Formula	System	Theory	Remark	Result
RuCl2(CO)3* dissociation into RuCl2(CO)2* and CO* on Zn-precovered Ru(0001) (15.7 Zn/nm²)	slab cell with a surface area of 1.02 nm²	harmonic transition-state theory on r2SCAN+rVV10//rev-vdW-DF2	the same calculation in rev-vdW-DF2 missed its lab check on clean surfaces' barriers; may be too fast, as any rise to the separated fragments isn't counted	log10 of the reaction probability per gas-surface collision at 300 °C 0.0
surface reaction TaCl$_{5}$_ad → TaCl$_{4}$_ad + Cl_ad on Si-terminated TaSi$_{2}$(10-12) in the presence of 17.7 coadsorbed Ta per nm²	periodic surface cell of 1.53 square nanometres	harmonic transition-state theory on r2SCAN+rVV10//rev-vdW-DF2	the same calculation in rev-vdW-DF2 missed its lab check on clean surfaces' barriers; the layer has a lower arrangement that the search missed; the surface itself rearranges; may be too fast, as any rise to the separated fragments isn't counted	log10 of the reaction probability per gas-surface collision at 300 °C 0.0
Si$_{3}$H$_{8}$(ads) → SiH$_{3}$SiHSiH$_{3}$(ads) + H(ads) on MoSi$_{2}$(112) (tetragonal, Si termination, Br precoverage 6.5 nm⁻²)	periodic surface cell of 1.24 square nanometres	harmonic transition-state theory on RPBE//rev-vdW-DF2	the layer has a lower arrangement that the search missed; the surface itself rearranges; the layer rearranges into a higher form than its reference, and a lower one may exist	log10 of the reactive sticking coefficient at 300 °C, neglecting site blocking by the layer -27.6
SiH$_{3}$N(CH$_{3}$)$_{2}$* → N(CH$_{3}$)$_{2}$* + SiH$_{3}$* step on a mixed Co/Si-terminated CoSi(100) slab carrying 1.9 co-adsorbed Cp per nm²	periodic surface cell of 1.56 square nanometres	harmonic transition-state theory on optB88-vdW//rev-vdW-DF2	the same calculation in rev-vdW-DF2 missed its lab check on clean surfaces' barriers; may be too fast, as any rise to the separated fragments isn't counted	log10 of the reactive sticking coefficient at 300 °C, neglecting site blocking by the layer 0.0
reaction Ni(tmeda)Cl2* → NiCl2* + tmeda* on Ni/Si-terminated NiSi(111) precovered with 2.6 Si per nm²	1.54 nm² cell, tmeda: tetramethylethylenediamine	harmonic transition-state theory on r2SCAN+rVV10//rev-vdW-DF2	the same calculation in rev-vdW-DF2 missed its lab check on clean surfaces' barriers; the saddle has no imaginary mode on a rigid slab; the surface itself rearranges; DFT didn't follow the whole path; may be too fast, as any rise to the separated fragments isn't counted; may be bound too weakly, as this method favours another spin; further bonds break past the saddle	log10 of the reaction probability per gas-surface collision at 300 °C -0.3
the reaction Si3H8* → SiH3SiHSiH3* + H* on Si-terminated NiSi2(111) precovered with 5.2 CH2CHCH2 per nm²	1.15 nm² cell	harmonic transition-state theory on optB88-vdW//rev-vdW-DF2	the same calculation in rev-vdW-DF2 missed its lab check on clean surfaces' barriers; the layer has a lower arrangement that the search missed; the surface itself rearranges; the layer rearranges into a lower form than its reference; the search may have missed a lower arrangement of the layer; the barrier may be too low, as DFT didn't follow the whole path	log10 of the reactive sticking coefficient at 300 °C, neglecting site blocking by the layer -12.6
reaction HI* → H* + I* on Mo(110) precovered with 2.3 (Cp) per nm²	periodic surface cell of 1.75 square nanometres	harmonic transition-state theory on RPBE//rev-vdW-DF2	any barrier to entering the layer is left out; the saddle is mainly another motion than the bond's breaking	log10 of the reactive sticking coefficient at 300 °C, neglecting site blocking by the layer -2.8
bond scission in W(CH$_{3}$)$_{6}$* giving W(CH$_{2}$)(CH$_{3}$)$_{5}$* + H* on Si-terminated tetragonal WSi$_{2}$(112) after adsorption of an additional 14.5 Si atoms nm⁻²	periodic surface cell of 1.24 square nanometres	harmonic transition-state theory on r2SCAN+rVV10//rev-vdW-DF2	the same calculation in rev-vdW-DF2 missed its lab check on clean surfaces' barriers; the search may have missed a lower arrangement of the layer; a lower path, on which other bonds change too, may exist; the barrier may be too low, as DFT didn't follow the whole path; may be too fast, as any rise to the separated fragments isn't counted	log10 of the reaction probability per gas-surface collision at 300 °C -14.4
the reaction Al(CH3CH(CH2)CH3)3* → Al(CH3CH(CH2)CH3)2* + CH3CH(CH2)CH3* on Al/Sc-terminated Al3Sc(111) precovered with 6.9 Cl per nm²	2.03 nm² cell	harmonic transition-state theory on optB88-vdW//rev-vdW-DF2	the same calculation in rev-vdW-DF2 missed its lab check on clean surfaces' barriers; the layer rearranges into a higher form than its reference, and a lower one may exist; any barrier to entering the layer is left out; may be too fast, as any rise to the separated fragments isn't counted	log10 of the reactive sticking coefficient at 300 °C, neglecting site blocking by the layer -3.5
the reaction Ir(CH2CHCH2)(CO)3* → Ir(CO)3* + CH2CHCH2* on Ir(111) precovered with 7.4 O per nm²	1.61 nm² cell	harmonic transition-state theory on optB88-vdW//rev-vdW-DF2	the same calculation in rev-vdW-DF2 missed its lab check on clean surfaces' barriers; the barrier may be far too high, as the path may not begin at the reactant's lowest pose; a lower path, on which other bonds change too, may exist; may be too fast, as any rise to the separated fragments isn't counted	log10 of the reactive sticking coefficient at 300 °C, neglecting site blocking by the layer -2.2
reaction Ti(N(CH3)2)2Cl2* → Ti(N(CH3)2)Cl2* + N(CH3)2* on Al-terminated Al3Ti(110) precovered with 7.1 CH3 per nm²	periodic surface cell of 1.4 square nanometres	harmonic transition-state theory on RPBE//rev-vdW-DF2	the layer has a lower arrangement that the search missed; the layer rearranges into a higher form than its reference, and a lower one may exist; the search may have missed a lower arrangement of the layer; the layer is metastable; only an estimate, as no saddle converged; may be too fast, as any rise to the separated fragments isn't counted	log10 of the reactive sticking coefficient at 300 °C, neglecting site blocking by the layer -58.1
the reaction Al(CH3)2Cl* → Al(CH3)2* + Cl* on Al/Rh-terminated RhAl(110) precovered with 11.9 F per nm²	1.01 nm² cell	harmonic transition-state theory on rev-vdW-DF2	this method missed its lab check on clean surfaces' barriers; the layer has a lower arrangement that the search missed; the surface itself rearranges; may include a further rebuilding of the surface; any barrier to entering the layer is left out; may be too fast, as any rise to the separated fragments isn't counted	log10 of the reactive sticking coefficient at 300 °C, neglecting site blocking by the layer 0.0
the reaction Ni(iPr-amd)2* → Ni(CH3CH(CH2)NC(CH3)NCH(CH3)CH3)(iPr-amd)* + H* on Al/Ni-terminated NiAl(110) precovered with 2.4 CH3 per nm²	1.64 nm² cell, iPr-amd: N,N'-diisopropylacetamidinate	harmonic transition-state theory on RPBE//rev-vdW-DF2	any barrier to entering the layer is left out; DFT didn't follow the whole path; may be too fast, as any rise to the separated fragments isn't counted	log10 of the reactive sticking coefficient at 300 °C, neglecting site blocking by the layer -27.9
reaction Ru(dmbd)(CO)3* → Ru(dmbd)(CO)2* + CO* on Al-terminated RuAl(100) precovered with 1.9 CH3CH(CH2)CH3 per nm²	1.61 nm² cell, dmbd: 2,3-dimethylbutadiene	harmonic transition-state theory on r2SCAN+rVV10//rev-vdW-DF2	the same calculation in rev-vdW-DF2 missed its lab check on clean surfaces' barriers; the saddle has no imaginary mode on a rigid slab; any barrier to entering the layer is left out; may be too fast, as any rise to the separated fragments isn't counted	log10 of the reactive sticking coefficient at 300 °C, neglecting site blocking by the layer -0.3
elementary step CH$_{3}$OH* ⟶ CH$_{3}$O* + H* on a Rh(111) surface precovered with hexafluoroacetylacetonate at 1.3 nm⁻²	1.57 nm² cell, hfac: hexafluoroacetylacetonate	harmonic transition-state theory on rev-vdW-DF2	this method missed its lab check on clean surfaces' barriers; the barrier may be too high, as the path starts above the reactants' lowest state; any barrier to entering the layer is left out	log10 of the reactive sticking coefficient at 300 °C, neglecting site blocking by the layer -3.1
the reaction Al(CH3)3* → Al(CH3)2* + CH3* on Al-terminated Al3Ta(110) precovered with 8.6 Cl per nm²	1.4 nm² cell	harmonic transition-state theory on optB88-vdW//rev-vdW-DF2	the same calculation in rev-vdW-DF2 missed its lab check on clean surfaces' barriers; the layer has a lower arrangement that the search missed; the surface itself rearranges; counts from the reactant's rearranged layer; the top may be too high, as its layer is in a higher form than the reactant's; may include a further rebuilding of the surface; any barrier to entering the layer is left out; only an estimate, as no saddle converged	log10 of the reactive sticking coefficient at 300 °C, neglecting site blocking by the layer -7.1